DFT results

GFN1-xTB (tight binding) predicts that orthorhombic Al₄As₃Sb in Pmm2, orthorhombic ((001) plane strained biaxially by +1%) has a volume of 23 Å3/atom.
LDA predicts that K2TlCl3 in Immm (+0.5% biaxial strain in the (100) plane) has a volume of 29 Å3/atom.